| Compound | Case | Method | Remark | Result |
|---|---|---|---|---|
| ZrO₂(-111) (monoclinic, clean surface) | band of the C-H stretch of CH3 bonded to N (the lower in wavenumber of 2 such; one mode per cell) at the reacting site after the step SiMe3(NMe2) → SiMe3* + NMe2*, cell area 1.3 nm² | DFT-PBEsol | not checked against measurements; the product may have lower forms | IR intensity per cell with the field normal to the surface 9.4 km/mol |
| Ag atom dissolved interstitially in amorphous Si₂N₂O | q = -1, midgap Fermi level, mean over the most stable site in each supercell | DFT (r2SCAN) | not checked against measurements; a learned potential made the glass; the guest binds to a flaw of the glass in some cells | solution energy referenced to bulk Ag 2.10 eV; solution energy relative to an isolated Ag atom -0.78 eV |
| gas-phase formation of Al(C₂H₅)F₂ and C₂H₆ from Al(C₂H₅)₂F and HF by protonolysis | - | ωB97M-V//ωB97X-D3(BJ) | - | enthalpy of reaction at 298 K -194.2 kJ mol⁻¹; ΔG of reaction at 100 °C and 1 bar -195.2 kJ mol⁻¹; ΔG of reaction at 200 °C and 1 bar -195.7 kJ mol⁻¹; ΔG of reaction at 300 °C and 1 bar -196.0 kJ mol⁻¹; ΔG of reaction at 400 °C and 1 bar -196.2 kJ mol⁻¹ |
| MgZnO2 (Pmc21) with W on 12.5% of the Mg sites (2.6×10²¹ cm⁻³) | ordered alloy, periodic array of neutral dopants, at the undoped r2SCAN lattice, no spin-orbit coupling | HSE06 on r²SCAN geometries | not checked against measurements; the host is distorted throughout the cell; one dopant per cell can't show mixed charge states | no. of free carriers per dopant (host conduction or valence band) 0.00 |
| second transition state in the aqueous cleavage of the Zn-O bond of Zn(OH)(H2O)2-OIn(OH)2(H2O) (a cluster model of an oxide of In, Ga, Zn or Sn, such as IGZO or ITO) by HCl | 3 further explicit waters, etchant at 1 mol/L, its parts already together, a path on which the metal first binds the new group; at this point: Zn-O forms and Zn-O breaks | B3LYP-D4/C-PCM | - | Zn–O distance to the leaving group 2.498 angstrom; magnitude of the unstable-mode frequency 92 1/cm; Zn···O distance for the bond being formed 2.127 angstrom; entering group–reaction centre–leaving group angle 66 ° |
| amorphous In-Ga-Zn oxide (In:Ga:Zn = 4:1:1) | O atom (bonded to 4 In; to 3 In and 1 Ga without the defect; 2.52 Å from the defect) at interstitial H (charge -1; as H on metal; nearest metals Ga at 1.6 Å, In at 2.0 Å, In at 3.1 Å, In at 3.3 Å and In at 3.4 Å) | HSE06 on r²SCAN geometries | such values missed their lab check; a learned potential made the glass; usually not the lowest form at this charge; includes a lasting rearrangement of the glass | C_Q(¹⁷O) -1.60 MHz |
| gas-phase abstraction Ru(cod)(CO)3 + NH2 → Ru(cyclo[CH2CH2CHCHCH2CHCHCH])(CO)3 + NH3 | cod: 1,5-cyclooctadiene | transition-state theory with Eckart tunneling on ωB97M-V//ωB97X-D3(BJ) | not checked against measurements | decadic logarithm of the fraction of reactive collisions in the infinite-pressure limit at 100 °C -5.9; decadic logarithm of the fraction of reactive collisions in the infinite-pressure limit at 200 °C -5.6; decadic logarithm of the fraction of reactive collisions in the infinite-pressure limit at 300 °C -5.4; decadic logarithm of the fraction of reactive collisions in the infinite-pressure limit at 400 °C -5.2 |
| amorphous In-Zn oxide (In:Zn = 1:2) | In atom (bonded to 4 O; to 5 O without the defect; 2.13 Å from the defect) at an O vacancy (charge 0; the missing O was bonded to 2 In and 1 Zn; nearest metals In at 1.6 Å, Zn at 1.6 Å, In at 2.1 Å, Zn at 2.9 Å and Zn at 3.2 Å) | DFT (r2SCAN) | such values missed their lab check, which had only other elements; a learned potential made the glass | nuclear quadrupole interaction constant C_Q(¹¹⁵In) 236 MHz; η_Q 0.54 |
| the reaction Ni(iPr-amd)2* + H* → Ni(iPr-amd)* + HiPr-amd* on Ni/Si-terminated NiSi(111) | HiPr-amd: N,N'-diisopropylacetamidine, iPr-amd: N,N'-diisopropylacetamidinate | RPBE//rev-vdW-DF2 | the surface itself rearranges | barrier height from the separately adsorbed reactants 0.80 eV |
| gaseous TiCl3(NC4H8) | name: trichloro(pyrrolidino)titanium | binary-encounter-Bethe (BEB) theory on G0W0 levels//ωB97X-D3(BJ) | not checked against measurements | total electron ionization cross section at 70 eV 26.5 Å²; total electron ionization cross section at 100 eV 25.7 Å²; total electron ionization cross section at 200 eV 20.3 Å²; total electron ionization cross section at 500 eV 11.8 Å²; total electron ionization cross section at 1000 eV 7.14 Å² |
| unsaturated three-coordinated C with three C back-bonds close to the interface of SiO₂ on diamond(111) | 0.9 Å into the diamond from interface 2 | TASK | one site in one model; the same calculation in HSE06 failed its lab check on Si and SiC | transition level above valence band of diamond (0/-1) 2.39 eV |
| clean Ge(100)-p(2×2) surface with asymmetric dimers | surface Ge atom (bonded to 3 Ge, and to O of the adsorbate; 0.7 Å below the adsorbate-free surface's top heavy atom) beside intact adsorbed EtCOOH, 0.78 nm⁻² coverage | r²SCAN+rVV10 | - | minimum bond distance r_min(Ge–Ge) 2.46 angstrom; maximum Ge–Ge bond length 2.57 angstrom; distance from surface Ge to the bonded O atom of the adsorbate 2.04 angstrom |
| amorphous multicomponent oxide with In, Ga and Zn cations in a mole ratio of 3:2:1 | Ga atom (with a share of the trapped electrons; neighbours O at 1.85, 1.94, 2.00 and 2.08 Å; nearest metal In at 2.89 Å; 1.77 Å from the defect) at an O vacancy (charge 0; the missing O was bonded to 2 In, 1 Ga and 1 Zn; nearest metals In at 1.7 Å, Ga at 1.8 Å, Zn at 2.2 Å, In at 2.4 Å and In at 3.4 Å) | LAK on r²SCAN geometries | such values missed their lab check; a learned potential made the glass | ⁷¹Ga quadrupole coupling C_Q (eQV_zz/h) -16.1 MHz; η_Q 0.46 |
| periclase (magnesia) | B_Mg, total magnetic moment 1 μB for q = 0 and 0 μB for q = -1 | DD-r²SCAN | a lower electronic state was found; other motions may carry the capture; one vibration describes it poorly; such barriers missed their lab check, and real ones can be far lower | non-radiative hole-capture barrier by Marcus theory, starting from charge state -1 2.32 eV |
| bilayer of H-MoSTe (S-Mo-Te from the bottom) on H-MoSTe (Te-Mo-S from the bottom) in AbA BaB stacking | bottom-up stacking notation, uppercase anions | r²SCAN+rVV10 | not checked against measurements | interlayer spacing d (between the facing atomic planes) 3.077 angstrom; rigid-layer shear mode frequency 14.9 1/cm; LB mode frequency (rigid-layer approximation) 31.5 1/cm |
| a single F adatom on Zn(0001) | - | r²SCAN+rVV10 | - | d(ad–Zn), shortest, most stable site 2.01 angstrom; adsorption height at the most stable site, measured from the clean surface's topmost atom 1.92 angstrom; Bader charge at the most stable site -0.77 e; absolute value of the Hirshfeld-projected spin moment on the adatom, most stable site 0.00 μB |